Computed values

## Rb2BeO2 [Ibam]
r²SCANh results
atomic volume: 16.9 A^3/atom

## CaAuZn2Si [I4mm]
HSE12s results
atomic volume: 19.2 A^3/atom

## Cd6BeS7 [R3m]
PBEsol results
compression modulus: 63 GPa

## CdGaAlSTe2Se [P1]
PBEsol results
static dielectric constant ε_0: 11.0

## InGaAlP3 [Cc]
GFN1-xTB (tight binding) results
Debye temperature from elastic wave velocities: 358.3 K

## Ni2Ga2Si [P-3m1]
HSE06 results
theoretical bandgap: 0.00 eV

## Ag2CdPbO4 [I-42m]
SevenNet-0 (machine-learned potential) results
remark: doubtful: the cell is unstable against strain in DFT
Hill-averaged shear modulus G_H: 10.32 GPa
polycrystalline Young's modulus (Hill): 29.55 GPa
C11: 76.55 GPa
C12: 69.56 GPa
C13: 66.41 GPa
C33: 86.20 GPa

## InAl3N3P [Pm], -2.25% biaxial strain parallel to (001)
r²SCANh results
theoretical bandgap: 0.66 eV

## δ-WN [P-6m2]
LDA results
density of states within about 0.4 eV of the Fermi energy: 0.482 states/eV per atom

## In3Ga2As5 [R3m], -1.5% biaxial strain parallel to (0001)
HSE06 results
theoretical min. direct gap: 0.461 eV

## In5N4P [R3m], uniaxially strained by -2.25% along [0001]
r²SCAN-L results
density of states within about 0.2 eV of the Fermi energy: 0.070 states/eV per atom

## In2Ga3BAs6 [Pmm2]
AM05 results
remark: doubtful: the gap is so narrow that the bands may be crossed or inverted
theoretical bandgap: 0.03 eV